Calculated properties

Li3ErSc2Se6 in C2/m, #12
functional: r2SCAN
electron density of states mass: 1.4 m_e
effective density of conduction states at 300 K: 3.9e+19 per cm³
distance to the next conduction band: 0.30 eV
hole mass: 0.77 m_e
hole density of states mass: 1.9 m_e
effective density of valence states at 300 K: 6.4e+19 per cm³

Rb2CdGeTe4 in I-42m, #121
functional: r2SCAN+rVV10
electron density of states mass: 0.35 m_e
effective density of conduction states at 300 K: 5.2e+18 per cm³
distance to the next conduction band: 2.44 eV
hole mass: 0.88 m_e
hole density of states mass: 2.7 m_e
effective density of valence states at 300 K: 1.1e+20 per cm³